DFT results

We ran HSE06 on rhombohedral BiAlO3 (-1.2% uniaxial deformation along [11-20]) and found that its calculated minimum vertical band gap is 4.128 eV, its strain energy Es is 1.104 meV/atom and its uniaxial stress (tension positive) is -2.476 GPa. When Cs4Li3AgTi2Te8 (C2) (-1% biaxial strain parallel to (001)) is calculated with HSE06, the calculated minimum vertical band gap is 2.280 eV. When ordered Sn0.25Ge0.5Si0.25O2 (Cmmm) (-1.6% uniaxial deformation along [010]) is calculated with rigid-ion Morse (force field), the strain energy Es is 3.354 meV/atom and the uniaxial stress (tension positive) is -7.030 GPa. When Cr3Al4Ga4 (Cm) is calculated with HSE06, the calculated bandgap energy is 0.00 eV. We ran r²SCAN on Sc5AlTe4 (I4/m) (0.5 GPa) and found that its DOS within ~0.2 eV of EF is 0.481 states/eV per atom. When HfZr2Se6 (P-3m1) is calculated with LDA (remark: doubtful: it relaxed to a cell whose proportions differ from the given one's by over 8%), the volume per atom is 22.1 Å³ per atom. We ran r²SCAN on TaRh3Co3Al (Amm2) and found that its ΔEf is -0.22 eV/atom. We ran PET-MAD-S 1.6 (machine-learned potential) on TiPd2Cu4 (C2/m) and found that its bulk modulus is 144 GPa.